Computed values

We ran rVV10 on TaSeS in Cm, monoclinic and found that its mean bond length at the S site for 3-fold coordination is 2.494 angstrom and its mean bond length at the Se site for 3-fold coordination is 2.637 angstrom.
When C(O) (site 4 of 5) in CaGe2O5 in P-1, triclinic (5% C) is calculated with r²SCAN, the net spin magnetisation per cell is 2 μB.
We ran HSE on the (110) surface of ZrTi2Nb2N5 in I4mm, tetragonal (6.5 Å film) and found that its work function φ is 2.7 eV.
We ran rVV10 on sodium tin tribromide (NaSnBr3) in Cmc21, orthorhombic and found that its computed direct gap Eg,dir is 2.386 eV.
When BaPtPd2 in C2/m, monoclinic is calculated with TM, the D(E) averaged from about 0.4 eV below to about 0.4 eV above EF is 0.625 states/eV per atom.
We ran r²SCAN on Cu3Ga8Ge4 in C2, monoclinic and found that its average volume per atom is 17 Å3/atom.
We ran vdW-DF3-opt2 on Sc2Ni2Si in C2/c, monoclinic and found that its D(E) averaged from about 0.2 eV below to about 0.2 eV above EF is 0.697 states/eV per atom.
When SrPb2O2Cl2 in C2/m, monoclinic is calculated with HISS, the CBM effective mass is 0.55 m₀.
We ran r2SCAN+rVV10 on an isolated sheet of ScGe2Sb3Te8 in Cm, monoclinic (1 layer) (remark: doubtful) and found that its ionisation energy is 4.7 eV.
When Ca2CoCu2O5 in Cmmm, orthorhombic is calculated with MACE-MPA-0 (machine-learned potential) (remark: doubtful: the cell and its end members may not have kept one structure), the ΔH_mix relative to Ca2Cu3O5 (Cmmm) and Ca2Co3O5 (Cmmm) is 2.675 meV per atom.
We ran HISS on La4As2TeS in Imma, orthorhombic and found that its D(E) averaged from about 0.4 eV below to about 0.4 eV above EF is 0.320 states/eV per atom.
We ran r²SCAN on v(Y)^0 (site 3 of 3) in Y5HfN6 in C2/m, monoclinic (36-atom cell, from the pure elements) and found that its ΔEf is 5.1 eV.
We ran GGA-PBEsol on Li5Y3 in Amm2, orthorhombic (remark: doubtful: the cell and its end members may not have kept one structure) and found that its mixing enthalpy (reference states: Li and Y, both in space group P63/mmc) is 183.5 meV per atom.
When v(In)^0 in Mg4Pd3In in P4/mmm, tetragonal (32-atom cell) is calculated with GGA-PBEsol, the D(E) averaged from about 0.4 eV below to about 0.4 eV above EF is 0.344 states/eV per atom.
When Ta3Ir2PdGaAl2 in Amm2 is calculated with PET-OMAD-S (machine-learned potential), the formation energy from the elements is -0.6 eV/atom.
When Co substituting for Cu in AuCuZn2 in Pmmn (1 in 8) is calculated with r²SCAN, the ΔE_sub is 0.4 eV.
When Fe2Ir in Cmcm, orthorhombic is calculated with PBEsol+DMFT (remark: not the ground state), the maximum PM-phase persistent d-shell moment is 0.628 μB, the largest equal-time local magnetic moment of any d shell is 1.972 μB and the quasiparticle mass enhancement is 1.656.
We ran PET-OMat-S (machine-learned potential) on GaAl4P4As in Imm2 and found that its average volume per atom is 21 Å3/atom.
When a neutral Pt-on-Co antisite (next to 2 Co and 10 Pt) in Co3Pt13 in Amm2 (32-atom cell, Co-rich) is calculated with r²SCAN, the ΔEf is 0.3 eV.
We ran BEEF-vdW on the (100) surface of Ag2Al in C2/c, monoclinic (10.6 Å film) and found that its work function φ is 4.4 eV.
When the (10-10) surface of barium iridium trioxide (BaIrO3) in P63mc, hexagonal (9.9 Å film) is calculated with r²SCAN, the average nearest-neighbor distance is 2.163 angstrom, the slab thickness between the outermost nuclei is 8.130 angstrom and the minimum interatomic distance is 2.003 angstrom.
When the (100) surface of Ti2Co2In in P4/mbm, tetragonal (10.5 Å film) is calculated with HSE, the D(E) averaged from about 0.2 eV below to about 0.2 eV above EF is 0.417 states/eV per atom.
When v(In)^0 (14-fold site) in Mg2Pd4In3 in P-3m1, trigonal (36-atom cell, from the pure elements) is calculated with r²SCAN, the ΔEf is 0.7 eV.
When the (100) surface of Sr4Sb2N in I4/mmm, tetragonal (7.5 Å film) is calculated with HISS (remark: doubtful: it includes the strain energy of another functional's geometry), the surface energy per unit area is 0.6 J/m2.
When Hg(Ga) in RuIr6Ga in P4/mmm, tetragonal (1 in 4) is calculated with GGA-PBEsol, the ΔE_sub is 2.3 eV.
We ran r²SCAN on the (010) surface of RbLiCd3O4 in Cm, monoclinic (5.5 Å film) (remark: doubtful: it includes the strain energy of another functional's geometry) and found that its surface energy per unit area is 0.9 J/m2.
We ran LDA on v(S)^0 in CdHg3S2Te2 in Amm2, orthorhombic (32-atom cell) and found that its computed HOMO-LUMO gap is 0.171 eV.
We ran BEEF-vdW on the (10-10) surface of NiAuIn2 in P-3m1, trigonal (14.4 Å film) and found that its D(E) averaged from about 0.2 eV below to about 0.2 eV above EF is 0.429 states/eV per atom.
We ran HSE on orthorhombic CaVO3 in Pnma, orthorhombic and found that its computed bandgap is 0.0 eV.
When the (001) surface of NiV2S4 in C2/m (10.4 Å film) is calculated with AM05, the D(E) averaged from about 0.2 eV below to about 0.2 eV above EF is 0.822 states/eV per atom.
We ran HSE on Cd(Sn) (6-fold site) in Ir2PdSn4 in R-3m, rhombohedral (1 in 16) and found that its ΔE_sub is 0.9 eV.
When L12 MnPt3 is calculated with HSE12, the D(E) averaged from about 0.4 eV below to about 0.4 eV above EF is 0.373 states/eV per atom and the largest on-site spin moment is 4.375 μB. When MnPt3 (Pm-3m) is measured, the ordered moment is 3.6 μB (Cu3Au type, for Mn, 77 K, atomically ordered).